Computed values

Formula & Symmetry & System & Method & Remark & Formation energy per atom [eV/atom] \\
\hline
In3Lu2Ce & P4/mmm, #123 & - & PBEsol & - & -0.4 \\
Ag5SbS4 & C2/m, #12 & - & PET-MAD-S 1.6 (machine-learned potential) & - & -0.1 \\
GaCuSiTe4 & I-4, #82 & - & WC & doubtful: it includes the strain energy of another functional's geometry & -0.1 \\
C5H9NSe3S & P1, #1 & - & MACE-MPA-0+D3(BJ) (machine-learned potential) & - & 0.0 \\
Pd2ZrMg & I4mm, #107 & - & MACE-MPA-0 (machine-learned potential) & - & -0.7 \\
Ga3InN3Sb & P3m1, #156 & - & PET-OMAD-S (machine-learned potential) & - & -0.1 \\
GaAl2Fe9 & C2/m, #12 & C2/m order & r²SCAN & doubtful: it includes the strain energy of another functional's geometry & -0.1 \\
Hf5S4 & I4/m & - & r2SCAN+SOC & doubtful: it includes the strain energy of another functional's geometry & -1.3 \\
PbTa5 & Cmmm, #65 & - & HSE06 & - & 0.1 \\
AlAg2 & Cmcm, #63 & - & LDA & doubtful: it includes the strain energy of another functional's geometry & -0.1 \\
Li2RbCsSSe & Amm2, #38 & - & LAK & doubtful: it includes the strain energy of another functional's geometry & -1.2 \\
Ca2GeO4 & Ama2, #40 & - & LDA & doubtful: it includes the strain energy of another functional's geometry & -2.9 \\
MoTa7 & P4/mmm, #123 & - & PET-OMAD-S (machine-learned potential) & - & 0.0 \\
Mo3Se5Te & Cm & - & rev-vdW-DF2 & - & -0.6 \\
Ga4Cu4La3 & I-43m, #217 & - & LDA & doubtful: it includes the strain energy of another functional's geometry & -0.4 \\
Mn2CoSi & I4/mmm & - & LDA & - & -0.4 \\